Computed values

We ran r2SCAN+rVV10 on monoclinic B14Se5 (C2) and found that its calculated energy gap is 1.98 eV.

We ran GW (G0W0 from r2SCAN) on monoclinic Dy2OS2 (P21/c) (remark: 4f levels left out) and found that its calculated energy gap is 4.11 eV.

When Li4Mn2AgAs3 (Imm2) (transition: Curie) is calculated with r2SCAN fit to orders, the Weiss constant from a fit to ordered spin states is -2220 K and the width of the magnon spectrum from mapping the energies of magnetic orders onto a spin model is 152 meV.

When K2ReN3 (Cmcm) is calculated with HSE06, the calculated min. direct gap is 1.39 eV.